First-principles data

We ran RPBE//rev-vdW-DF2 on H* on Ru(0001) at an acac* precoverage of 1.9 nm⁻² (1.59 nm² cell, acac: acetylacetonate) (remark: the same calculation in rev-vdW-DF2 missed its lab check on clean surfaces) and found that its formation energy relative to H2(g) is -0.35 eV.

When F on O's site in amorphous InGaZnO4 (at an O site originally bonded to Ga at 1.85 Å, Ga at 1.86 Å, Zn at 2.11 Å, Fermi level at the conduction band minimum, against ½F2 and ½O2) is calculated with HSE06 (remark: a learned potential made the glass; not checked against measurements; one site in one model), the formation energy in charge state +1 is -1.08 eV.

When Ti(HN(CH3)2)(N(CH3)2)CpN adsorbed on N/Ti-terminated TiN(100) is calculated with r²SCAN+rVV10//rev-vdW-DF2 (remark: the same calculation in rev-vdW-DF2 missed its lab check; some starts fell apart, so it may be short-lived), the formation energy referenced to solid Ti and gas-phase CH4, NH3 and H2 is 7.23 eV.

When Al/Ni-terminated NiAl(110) with adsorbed CH2CH is calculated with rev-vdW-DF2 (remark: this method missed its lab check), the E_f (vs. CH4(g), H2(g)) is 2.38 eV.

When SiH3SiH2* on Ir(111) at an acac precoverage of 3.1 nm⁻² (1.61 nm² cell, acac: acetylacetonate) is calculated with rev-vdW-DF2 (remark: this method missed its lab check on clean surfaces; the layer rearranges into a higher form than its reference, and a lower one may exist; the layer has a lower arrangement that the search missed; the search may have missed a lower arrangement of the layer), the E_f (vs. SiH4(g), H2(g)) is -1.31 eV.

When N_O in amorphous In-Zn oxide (In:Zn = 1:1) (fourfold O site in the pristine host with Zn at 1.97 Å and In at 2.17, 2.17 and 2.22 Å, E_F = E_C, ½N2 and ½O2 as references) is calculated with DD-PBE0 (remark: a learned potential made the glass; not checked against measurements, and a related check on crystals missed; one site in one model), the formation energy in charge state +1 is 5.75 eV and the formation energy in charge state -1 is 4.15 eV.

We ran RPBE//rev-vdW-DF2 on WO(OH) adsorbed on W(110) (remark: the same calculation in rev-vdW-DF2 missed its lab check) and found that its reaction energy of formation from solid tungsten, gaseous H2O and gaseous H2 is -1.45 eV.

We ran rev-vdW-DF2 on the SiCl2SiCl3/TiSi(210) adsorption system (Si-terminated surface, crystal axes chosen so that b < c < a) (remark: this method missed its lab check) and found that its formation energy taking HCl(g), SiH4(g) and H2(g) as reference states is -6.09 eV.